formula, symmetry, functional, mean atomic volume [Å3/atom]
InCuSeS, P1, B3LYP+SOC, 24